- ZrCl4 (zirconium tetrachloride) (P2/c, no. 13), -2% uniaxial strain along [100]: PBE+D3(BJ) (remark: doubtful) mean electron mass 3.22 m_e
- proustite (silver thioarsenite), +3% uniaxial strain along [0001], other dimensions held: LDA mean electron mass 0.45 m_e
- ordered InGa0.5Al0.5O3 (Cm, no. 8): GGA-PBEsol mean electron mass 0.21 m_e
- Pb7S6Se (C2/m), +2% uniaxial strain along [001]: mBJ (remark: doubtful) mean electron mass 0.22 m_e
- GaSc2H9 (P-3m1): revPBE mean electron mass 1.29 m_e
- BeSeO4 (I-4): LDA mean electron mass 0.78 m_e
- potassium lanthanum zirconium oxide KLaZr2O6 (Amm2, no. 38): GGA-PBEsol mean electron mass 0.72 m_e
- Se5S (P1): GLLB-SC mean electron mass 0.29 m_e